DFT results

[HSE] Nb3Si2 [P4/mbm], +1.6% biaxial strain in the (100) plane: calculated Eg = 0.0 eV
[evGW0@PBEsol] Ba₂TiGeO₆ [P4/mmm, No. 123], at the lattice parameters of Ba₂ZrGeO₆: calculated Eg = 3.4 eV
[HSE] LiIn₂GaI₄ [P2/m, No. 10]: calculated Eg = 1.2 eV
[HSE] Cu2GeTe3 [Imm2], at 2 GPa: calculated Eg = 0.0 eV
[r2SCAN+rVV10] PdGa₂F₈ [C2/m, No. 12] (remark: doubtful: a missing or small moment may come from starting with too little spin, or none): calculated Eg = 0.7 eV
[HSE] Mg₄Sc₅Ni [P4/mmm, No. 123], +2% uniaxial deformation along [001]: calculated Eg = 0.0 eV
[AM05] La₂TaNbO₈ [P2, No. 3], shear strain of +2.25% between the [100] and [010] directions: calculated Eg = 3.5 eV
[HSE] titania(B), -1% uniaxial deformation along [100]: calculated Eg = 4.3 eV; vs measured: unstrained TiO2 (bronze, TiO2(B), C2/m): band gap 3.15 eV
[PBEsol+SOC] CrAlF₆ [R3̄, No. 148]: calculated Eg = 2.0 eV
[M11-L] V2MoSi2 [P4/mbm]: calculated Eg = 0.0 eV
[HSE] BaSn₂O₃ [C2/c, No. 15], under an applied pressure of 2 GPa: calculated Eg = 1.7 eV
[DFT-LDA] In₆NSb₂PAs₂ [Cm, No. 8], under biaxial strain of +2.4% in the (001) plane, other dimensions fixed: calculated Eg = 0.0 eV
[HSE] Sb₂AsTe [R3̄m, No. 166], at the lattice parameters of Bi₂AsTe: calculated Eg = 0.0 eV
[M08-HX] CsYHgSe₃ [Cmcm, No. 63]: calculated Eg = 4.6 eV; vs measured: optical gap 2.54 eV (orthorhombic, single crystal, (001) face)
[r2SCAN-L] Cu₄NiSi₂S₇ [C2, No. 5], under an applied pressure of 6 GPa: calculated Eg = 0.0 eV
[PBEsol+DMFT] MnHgF₂ [C2/m, No. 12], +3% (001) biaxial strain: calculated Eg = 1.3 eV
[OFR2] B2 cobalt monosilicide, -1% uniaxial deformation along [111]: calculated Eg = 0.0 eV
[HSE] InGa6P7 [R3]: calculated Eg = 2.3 eV
[HSE] GaAl3N2As2 [Cm], -0.5% biaxial strain in the (010) plane: calculated Eg = 0.4 eV
[rSCAN] Au₂ZnGa₃ [Pn3̄m, No. 224]: calculated Eg = 0.0 eV
[HSE12s] FeIr₆Cu [P4/mmm, No. 123]: calculated Eg = 0.0 eV
[DD-r2SCANH] C₅H₄N₂O₂ [P2₁/m, No. 11]: calculated Eg = 6.3 eV
[r²SCAN] TaCo₂ [Fd3̄m, No. 227], under biaxial strain of +1.5% in the (001) plane, other dimensions fixed: calculated Eg = 0.0 eV
[HSE] Au₃CoSn₃ [R3̄, No. 148]: calculated Eg = 0.0 eV